With r²SCAN, we obtain for LaMg8 [I4/mmm] a La 5d PDOS per atom integrated over occupied states of 3.7, a centre of gravity of the occupied La 5d states with respect to the Fermi energy of -1.21 eV, a La 4f PDOS per atom integrated over occupied states of 0.1 and a centre of gravity of the occupied La 4f states with respect to the Fermi energy of -1.00 eV.